Computed values

* SrBaPCl (P3m1, #156): DFT-LDA average volume per atom 33.7 Å³ per atom